Computed values

DFT (r2SCAN) predicts that a CdBiS2Br(100) slab in C2/m (thickness t = 6.6 Å) has an E_surf of 0.45 J/m^2.

PW91 predicts that the (11-20) surface of InAlSe3 in R3c (10.0 Å film) (remark: doubtful: it includes the strain energy of another functional's geometry) has an E_surf of 0.23 J/m^2.

DFT (PBE) predicts that a tetragonal HfO2(100) slab (thickness t = 8.9 Å) (remark: doubtful: it includes the strain energy of another functional's geometry) has an E_surf of 1.42 J/m^2.

revPBE gives a W(110) slab (thickness t = 9.0 Å) an E_surf of 3.32 J/m^2. As measured, W (Im-3m) has a mean surface energy of 3 J/m².

PET-OMat-S (machine-learned potential) predicts that a TiNbSi4(010) slab in Amm2 (thickness t = 7.0 Å) has an E_surf of 1.87 J/m^2.

DFT (PBEsol) gives a NbSiC2(10-10) slab in P63mc (thickness t = 11.1 Å) an E_surf of 1.65 J/m^2.

WC gives a RhCoAl2(110) slab in P4/mmm (thickness t = 8.3 Å) (remark: doubtful: it includes the strain energy of another functional's geometry) an E_surf of 2.28 J/m^2.

vdW-DF gives the (100) surface of HfNiSi2 in Pmn21 (3.8 Å film) (remark: doubtful: it includes the strain energy of another functional's geometry) an E_surf of 1.27 J/m^2.

DFT (PBEsol) gives the (11-20) surface of CoFe in P-6m2 (4.9 Å film) (remark: doubtful: it includes the strain energy of another functional's geometry) an E_surf of 4.57 J/m^2.

DFT (PBEsol) gives a Ta2NbGe4Si2(001) slab in C222 (thickness t = 6.7 Å) an E_surf of 2.09 J/m^2.

PET-OMAD-S (machine-learned potential) predicts that a ZrPtSi(110) slab in F-43m (thickness t = 10.8 Å) has an E_surf of 2.08 J/m^2.

DFT (r2SCAN) gives a Co3Ni2Si10(001) slab in C2/m (thickness t = 8.0 Å) an E_surf of 2.02 J/m^2.

DFT (PBE) gives a ferroelectric LiTaO3(11-20) slab in R3c (thickness t = 10.4 Å) an E_surf of 1.13 J/m^2.

DFT (PBE) predicts that a rock-salt CsCl(001) slab in Fm-3m (thickness t = 6.9 Å) has an E_surf of 0.09 J/m^2.

DFT (r2SCAN) predicts that a LaNiBN(001) slab in P4/nmm (thickness t = 7.5 Å) (remark: doubtful: it includes the strain energy of another functional's geometry) has an E_surf of 0.99 J/m^2.

DFT (PBEsol) predicts that a TiSe(100) slab in Pnma (thickness t = 6.4 Å) has an E_surf of 1.37 J/m^2.

PET-OMat-S (machine-learned potential) predicts that a TiW(010) slab in Cmmm (thickness t = 6.8 Å) has an E_surf of 2.22 J/m^2.

DFT (PBE) predicts that a TlBi(110) slab in F-43m (thickness t = 7.4 Å) has an E_surf of 0.20 J/m^2.

DFT (PBE) gives a Ti3Mo4(110) slab in C2/m (thickness t = 4.2 Å) an E_surf of 2.51 J/m^2.

DFT (PBEsol) predicts that a ThCr2Si2-type BaCu2S2(100) slab (thickness t = 3.9 Å) has an E_surf of 0.62 J/m^2.

LAK predicts that a h-MgO(11-20) slab (thickness t = 7.0 Å) (remark: doubtful: it includes the strain energy of another functional's geometry) has an E_surf of 1.37 J/m^2. Experiment gives MgO (Fm-3m) a mean surface energy of 1.04 J/m² (powder, heat of solution).

DFT (PBEsol) predicts that a RuNi2Si6(100) slab in I4/mmm (thickness t = 5.8 Å) (remark: doubtful: it includes the strain energy of another functional's geometry) has an E_surf of 1.63 J/m^2.

DFT (PBEsol) gives an YAlO3(11-20) slab in R-3c (thickness t = 5.3 Å) an E_surf of 1.33 J/m^2.

AM05 predicts that an ordered Sr0.5Ca0.5(110) slab in P4/mmm (thickness t = 11.5 Å) has an E_surf of 0.42 J/m^2.